Computed values

transition-state theory with Eckart tunneling on r2SCAN-D4//ωB97X-D3(BJ) run on the gas-phase addition WOCl4 + SiH4 → WH(SiH3O)Cl4 (remark: not checked against measurements; may be far slower at low pressure) finished: common logarithm of the high-pressure limiting rate coefficient in cm³ molecule⁻¹ s⁻¹ at 100 °C = -26.5, common logarithm of the high-pressure limiting rate coefficient in cm³ molecule⁻¹ s⁻¹ at 200 °C = -23.7, common logarithm of the high-pressure limiting rate coefficient in cm³ molecule⁻¹ s⁻¹ at 300 °C = -21.8, common logarithm of the high-pressure limiting rate coefficient in cm³ molecule⁻¹ s⁻¹ at 400 °C = -20.5
r2SCAN on r2SCAN+rVV10 geometries run on AlN(101̄0) (clean surface), C atom (bonded to 2 O, and to N of the surface) of intact adsorbed CO2, surface concentration Γ = 1.08 nm⁻² (remark: less sure, as electrons probably drifted into a level that the hole pulls down) finished: q_Bader(C) with the core hole (hole charge included) = 0.69 e, increase in the adsorbate's Bader electron population with the core hole (an overestimate of the charge transfer) = 0.95
r2SCAN+rVV10 run on H-terminated Si₀.₅Ge₀.₅(100)-(2×1) with one H per dimer atom, reaction Si-H* + GaMe3 → Si-GaMe2* + CH4 (ligand exchange on a hydrogen-ended surface), A = 1.22 nm² per surface cell (remark: one random arrangement of the alloy) finished: r(Ga-Si), bond formed, in the product geometry = 2.40 Å
optB88-vdW//r2SCAN+rVV10 run on Si(100)-(2×1):OH,H (one pair per dimer, OH confined to one side of the dimer row), reaction Si-H* + Ru(EtCp)2 → Si-Ru(EtCp)* + EtCpH (Ru(EtCp)2 = bis(ethylcyclopentadienyl)ruthenium) at a full inhibitor layer of (dimethylamino)trimethylsilane (bound by SiMe3(NMe2) + H* → SiC3H9* + C2H7N; 3.4 per nm²), less one molecule per cell,, A = 1.18 nm² per cell (remark: not checked against measurements) finished: ETS − E(separated reactants) = 2.25 eV, activation barrier from the adsorbed state = 3.51 eV, reaction energy with the products still adsorbed, referenced to the separated reactants = 1.20 eV, E(separated products) − E(separated reactants) = 1.10 eV
DD-PBE0 on r2SCAN geometries run on amorphous Al₃O₃N with one added Cu atom, charge state q = -1, electron chemical potential at midgap, average over the cells' most stable sites (remark: not checked against measurements; a learned potential made the glass) finished: solution energy relative to an isolated Cu atom = 0.74 eV
RPBE//rev-vdW-DF2 run on atomic boron overlayer on the rhodium (211) surface, in-plane cell area 1.07 nm² (remark: the surface itself rearranges) finished: mean formation energy per adsorbate at 3.7 per nm², against BH₃(g) and H₂(g) = -1.75 eV, mean formation energy per adsorbate at 9.4 per nm², against BH₃(g) and H₂(g) = -1.69 eV, mean formation energy per adsorbate at 10.3 per nm², against BH₃(g) and H₂(g) = -1.67 eV, mean formation energy per adsorbate at 16.9 per nm², against BH₃(g) and H₂(g) = -1.39 eV, mean formation energy per adsorbate at 20.6 per nm², against BH₃(g) and H₂(g) = -1.30 eV, mean formation energy per adsorbate at 22.5 per nm², against BH₃(g) and H₂(g) = -1.28 eV
r2SCAN ΔSCF on r2SCAN+rVV10 geometries run on clean surface of InGaZnO₄ in the amorphous phase, O atom (bonded to C and Al, and to Zn of the surface) of intact adsorbed AlMe2(OiPr), surface concentration Γ = 0.86 nm⁻² (remark: not checked against measurements; one small patch, and a learned potential made the glass) finished: O 1s core-electron binding energy shift (ΔCEBE) from O bonded to both C and Al in an isolated (CH3)2AlOCH(CH3)2 molecule = 0.51 eV, initial-state part of the O 1s shift (relative to O bonded to C and Al in gaseous AlMe2(OiPr)) = 1.88 eV, final-state (screening) part of the O 1s shift (relative to O bonded to C and Al in gaseous AlMe2(OiPr)) = -1.37 eV
CCSD(T)//ωB97X-D3(BJ) run on gas-phase dissociative electron attachment e⁻ + SiH3Ph → SiH3 + Ph⁻ (remark: not checked against measurements) finished: 0 K thermochemical limit for the reaction = 3.04 eV